Computed values

- BC₃Lu₃ [Cmcm]: r²SCAN shortest B–C distance 1.45 Å, shortest Lu–C distance 2.28 Å
- AgAlCaY [F-43m]: r²SCAN mean Bader charge on calcium atoms 1.32 e, mean Bader charge on yttrium atoms 1.49 e, mean Bader charge on silver atoms -1.31 e, mean Bader charge on aluminum atoms -1.50 e
- Rh₁₂Sc₃Ta [P4/mmm]: r²SCAN partial DOS of Sc 3d states at E_F per eV and Sc atom 0.48, partial DOS of Ta 5d states at E_F per eV and Ta atom 0.50, partial DOS of Rh 4d states at E_F per eV and Rh atom 0.78
- In₉Ir₄Sc₁₁ [Cmmm]: r²SCAN number of 3d electrons per scandium atom in filled states 1.8, occupied Sc 3d band center relative to the Fermi level -1.92 eV, number of 5d electrons per iridium atom in filled states 8.1, occupied Ir 5d band center relative to the Fermi level -2.70 eV, number of 5s electrons per indium atom in filled states 1.2, occupied In 5s band center relative to the Fermi level -5.98 eV
- Au₂Bi₂Ga [C2/m]: r²SCAN shortest Au–Ga distance 2.56 Å, shortest Au–Bi distance 2.97 Å
- Cu₁₄MnPd [Amm2]: r²SCAN average Bader volume per Mn atom 10.8 Å^3, average Bader volume per Pd atom 15.8 Å^3, average Bader volume per Cu atom 11.7 Å^3
- RbLiTiCl6 [P312]: HSE computed minimum vertical gap between the valence and conduction bands 3.70 eV, computed E_gap with SO coupling 3.67 eV
- GaIrPdSnSr [P4/nmm]: r²SCAN CIELAB lightness L* 80, CIELAB red-green coordinate a* 0.00, CIELAB yellow-blue coordinate b* 9, chroma C* 9
- O₆PbRa₂Th [R-3]: r²SCAN Ra-site V_zz 5.91 ×10²¹ V/m², EFG asymmetry parameter η at the Ra site 0.00, Pb-site V_zz 0.79 ×10²¹ V/m², EFG asymmetry parameter η at the Pb site 0.00, Th-site V_zz 5.19 ×10²¹ V/m², EFG asymmetry parameter η at the Th site 0.00
- In₄Sr₉ [I4/m]: r²SCAN volume dependence of the magnetic moment, ∂ln m/∂ln V 4.33, B 21.7 GPa
- Y3Ag2Zn7 [R-3m]: r²SCAN bare conduction-electron plasma energy E_p 4.58 eV, minimum Drude plasma frequency over polarization directions 4.05 eV, lowest plasmon energy 12.03 eV, quasi-static Q_LSPR (−ε_1/ε_2) at 633 nm 1.2, solar absorptivity of the opaque material 32 %, T_vis of a 10 nm film 49 %
- Cl₂Te₂U [C2/m]: HSE computed minimum vertical gap between the valence and conduction bands 0.72 eV